At the r2SCAN and r2SCAN+rVV10 level, TiPb₉O₁₁ (P4, No. 75) (remark: signs depend on the cell's orientation) shows an ionic contribution to the clamped EO tensor element r33 of -0.17 pm/V, an ionic contribution to the clamped EO tensor element r51 of 0.58 pm/V, an ionic contribution to the clamped EO tensor element r13 of -0.19 pm/V and an ionic contribution to the clamped EO tensor element r41 of -0.20 pm/V. At the HSE06 with spin–orbit coupling level, n-type carriers in GaInAg₂O₄ (P-3m1, No. 164) shows a 900 K Seebeck coefficient when doped to 1e+18 carriers per cubic centimeter of -500 μV K⁻¹, a 900 K Seebeck coefficient when doped to 1e+19 carriers per cubic centimeter of -305 μV K⁻¹ and a 900 K Seebeck coefficient when doped to 1e+20 carriers per cubic centimeter of -131 μV K⁻¹. According to r2SCAN+rVV10, CH3CoNa3O7P2 (P21/m) (remark: without LO-TO splitting) has a highest Γ-point phonon frequency of 3776 cm-1. According to r2SCAN and r2SCAN+rVV10, Zn₅Te₄S (Imm2, No. 44) (remark: signs depend on the cell's orientation) has an ionic contribution to the clamped EO tensor element r42 of -0.16 pm/V, an ionic contribution to the clamped EO tensor element r23 of 0.05 pm/V, an ionic contribution to the clamped EO tensor element r13 of 0.29 pm/V, an ionic contribution to the clamped EO tensor element r51 of 0.23 pm/V and an ionic contribution to the clamped EO tensor element r33 of 0.16 pm/V. According to r2SCAN+rVV10, PtSeS (P2₁/m, No. 11) (at 600 K) has a κ_L,a of 1.4 W/m·K, a κ_L,b of 36 W/m·K and a lattice part of the thermal conductivity along c of 31 W/m·K. According to r2SCAN meta-GGA, IrBi₂O₆ (Pc, No. 7) (at 300 K) has a wavenumber below which modes carry 50% of the heat in a polycrystal with 100 nm grains of 80 cm-1 and a wavenumber below which modes carry 90% of the heat in a polycrystal with 100 nm grains of 418 cm-1. At the r2SCAN with spin–orbit coupling level, Ca₂GeSe₃ (Immm, No. 71) shows a n_i at 900 K of 1.3e+16 cm^-3. According to r2SCAN+U, calcium chromite (Pmmn, No. 59) (remark: without LO-TO splitting) has a highest Γ-point phonon frequency of 678 cm-1. According to r2SCAN meta-GGA, MgGeTeO6 (P-31c) has a static dielectric constant κ of 9.7. At the r2SCAN meta-GGA level, Bi6ZnO8(SO4)2 (C2) shows a maximum thickness-shear electromechanical coupling coefficient k² of 4.7 %, a maximum effective transverse piezoelectric stress constant of a clamped thin film of 0.38 C/m2 and a maximum energy harvesting figure of merit of 0.67 GPa. According to r2SCAN meta-GGA, B2 rhodium aluminide (at 300 K) has a median MFP of heat-carrying phonons of 50 nm, a median speed of heat-carrying phonons of 3.1 km/s and a median lifetime of heat-carrying phonons of 15 ps. According to r2SCAN meta-GGA, the Ge 3d level in Ge₂TeSe (R-3m, No. 166) (reference: germanium, in space group 227) has a binding energy E_B (E_VBM = 0) of 30.11 eV, a core-level shift of 0.75 eV, a core-level shift in the initial-state approximation of 0.89 eV and a core-level shift due to final-state effects of -0.13 eV.